Simulation summary

At the transition-state theory on rev-vdW-DF2 on r2SCAN+rVV10 geometries level, one Xe atom in glassy SiO2 of low density (remark: not checked against measurements; the glass is a bond-switching model; may hold only below about 10^4 Pa; uncertain by an order of magnitude or more; a real film may be far more permeable; in some cells the top is approximate, as no saddle converged) shows a log₁₀[P/(mol m⁻¹ s⁻¹ Pa⁻¹)] for the dilute gas at 25 °C, 5-cell median of -22.9.